| compound | case | functional | remark | polar displacement of the cations relative to the anions in the film's middle (in-plane magnitude) [Å] | polar displacement of the cations relative to the anions in the film's middle (out-of-plane magnitude) [Å] |
|---|---|---|---|---|---|
| a free-standing (112) film of 8 cation layers cut from tetragonal (P42/nmc) HfO2 | indexed on a 3.6 × 3.6 × 5.2 Å cell, with 3 HF taken up on each face per 36 Å² cell | r²SCAN+rVV10 | not checked against measurements; it may have no barrier to the lower form; only metastable | 0.027 | 0.000 |
| a free-standing (100) film of 8 cation layers cut from tetragonal (P42/nmc) ZrO2 | indexed on a 3.6 × 3.6 × 5.2 Å cell, at +1.5% biaxial strain, bare | r²SCAN+rVV10 | not checked against measurements; it may have no barrier to the lower form; only metastable | 0.026 | 0.000 |
| free-standing (110) film of 5 cation layers cut from zinc blende (F-43m) ZnO | indexed with a = 4.5 Å, b = 4.5 Å, c = 4.5 Å, no adsorbates | r²SCAN+rVV10 | not checked against measurements | 0.044 | 0.000 |
| a free-standing (101) film of 5 cation layers cut from tetragonal (P42/nmc) Hf0.5Zr0.5O2 | indexed on a 3.6 × 3.6 × 5.2 Å cell, Hf and Zr in alternate planes, with 2 H2O taken up on each face per 45 Å² cell | r²SCAN+rVV10 | not checked against measurements; it may have no barrier to the lower form; only metastable | 0.021 | 0.001 |